DFT-PBE gives Si3GeN4O2 [P1] (remark: doubtful: it includes the strain energy of another functional's geometry) a mixing energy relative to Si2N2O and Ge2N2O in the Cmc21 structure of 3.211 meV atom⁻¹.
DFT-PBEsol gives the (010) Zr2TiNbN4 surface [C2/m] (4.7 Å film) a work function Φ of 2.94 eV.
LAK gives SnPbSi2Ge4 [I-4] a cell volume per atom of 26.6 Å3/atom.
rev-vdW-DF2 predicts that a 2D sheet of 2H-stannic sulfide [P-3m1] (4 layers) has a cleavage energy of 0.30 J/m^2.